First-principles data

Calculations on CsAlH4 [F-43m, #216] with GGA-PBEsol yield a G_Hill of 5.65 GPa, a polycrystalline Young's modulus (Hill) of 13.95 GPa, an elastic stiffness c11 of 21.98 GPa, an elastic stiffness c12 of 2.14 GPa and an elastic stiffness c44 of 3.80 GPa.
Calculations on D019 MoIr3 (under biaxial strain of +2.4% in the (11-20) plane, other dimensions fixed) with r²SCAN yield a mean NN distance of 2.747 Å, a smallest first-neighbour distance of molybdenum of 2.752 Å and a maximum distance from Mo to its first-shell neighbors of 2.804 Å.
With r²SCAN, we obtain for LaAlTe2 [Pm] a min. optical phonon freq. at Γ (imag. as negative) of 76.91 cm^-1.
With EAM (force field), we obtain for CuAg [P-6m2] (remark: without LO-TO splitting) a highest Γ-point phonon frequency of 213 cm^-1.